Simulation summary

Calculations on gallium niobate (space group #1) with HSE12 yield a theoretical direct band gap of 4.632 eV.
With PBEsol, we obtain for hexagonal FeGe (space group P6/mmm) (+0.8% uniaxial strain along [11-20]) an average transverse strain of -0.243 %.